Sb(0001) on Ga2O3(010) (β-gallia structure) by r²SCAN+rVV10 (remark: this method failed a lab check: a work of adhesion's change between two substrates) => work of separation 0.59 J/m², work of adhesion (at most twice the metal's surface energy) 0.59 J/m²
monoclinic MoO2 (10-1) grown on Nb2O5 (100) by r²SCAN+rVV10 (remark: this method failed a lab check: work of separation) => work of separation 2.64 J/m²
Fe2B (001) grown on TeO3 (01-12) by r²SCAN+rVV10 (remark: this method failed a lab check: work of separation) => work of separation 5.43 J/m²
rhombohedral GeTe (11-20) grown on Xe (110) by r²SCAN+rVV10 => work of separation 0.19 J/m², shortest distance across 3.77 Å, interface dipole 0.37 eV
MgSiAs2 (101) grown on CdGeAs2 (101), lattice match 2 by r²SCAN+rVV10 => work of separation 1.63 J/m², shortest distance across 2.36 Å, interface dipole -0.24 eV
LaLuO3 (100) grown on BAs (110) by r²SCAN+rVV10 => work of separation 1.53 J/m², shortest distance across 1.42 Å, interface dipole -2.21 eV
CoPt (001) grown on Ir2P (100) by r²SCAN+rVV10 => work of separation 6.19 J/m², shortest distance across 2.55 Å, contact potential -0.76 eV
R-3 CaSnO3(0001) on P42/mnm TiO2(101) by r²SCAN+rVV10 => work of separation 0.68 J/m², shortest distance across 2.46 Å, interface dipole -1.05 eV
Cu2CdGeSe4 (001) grown on BaCu2O2 (001) by r²SCAN+rVV10 => work of separation 1.07 J/m², shortest distance across 1.90 Å, interface dipole 1.41 eV
P-3m1 HfTe2(0001) on Fm-3m NaH(100) by r²SCAN+rVV10 (remark: this method failed a lab check: work of separation) => work of separation 0.24 J/m²
AlTi4N3 (0001) grown on MgB2 (10-11) by r²SCAN+rVV10 => work of separation 4.07 J/m², shortest distance across 2.18 Å, contact potential 1.32 eV
SrPd2 (111) grown on Nb2O5 (100) by r²SCAN+rVV10 (remark: this method failed a lab check: work of separation) => work of separation 1.40 J/m²